{"formula": "atomic F adsorbed on AlN(0001), with three F for every four top Al atoms", "case": "coverage 1.00 per nm²", "xc": "r2SCAN+rVV10", "remark": "the slab has an unscreened polarization field; a bond of the surface opens", "shortest bond from adsorbate F to surface Al [Å]": 1.95}